Calculated properties

With DFT-PBEsol, we obtain for CdSiSe (space group P3m1) (pressure: 1 GPa) a density of states within about 0.2 eV of the Fermi energy of 0.336 states/eV per atom and a ⟨v_F⟩ of 8.462 10⁵ m/s.